DFT results

## TiHfSrBaO₆ (#216)
SevenNet-l3i5 (machine-learned potential) results
remark: doubtful: the cell and its end members may not have kept one structure
E_mix (ref. BaSrTi₂O₆ and BaSrHf₂O₆, both R3m): 6.896 meV atom⁻¹

## ordered Ga₀.₅Al₀.₅N(112̄0) (#156), film thickness 9.5 Å
HSE06@PBE results
ionisation energy: 6.71 eV

## ordered W₀.₅Mo₀.₅Si₂ (#3), neutral missing molybdenum atom (v(Mo)) (site 1 of 3), periodic cell with 36 atoms
PBEsol results
mean outward displacement of first-shell atoms from the defect site: -0.076 angstrom
maximum host-atom displacement: 0.117 angstrom

## Ti₂CTeSe (#63)
PET-MAD-S 1.6 (machine-learned potential) results
remark: doubtful: it includes the strain energy of another functional's geometry
E_f: -0.74 eV/atom